IrAl (Pm-3m), Ta on Al's site by r2SCAN -> QTAIM atomic charge q(Ta) 1.71 e, local magnetic moment on Ta 0 Bohr magnetons, V_rel 8.5 Å^3, closest Ta-Ir contact 2.62 Å, closest Ta-Al contact 3.03 Å
adsorbate-free Ta (110) facet, surface Ta atom (bonded to 10 Ta, and to N of the adsorbate; 0.1 Å above the adsorbate-free surface's top heavy atom) beside intact adsorbed aniline, coverage = 0.81/nm2 by r²SCAN on r²SCAN+rVV10 geometries -> ground-state q_Bader(Ta) 0.14 e, Bader charge of Ta with the core hole (hole charge included) -0.56 e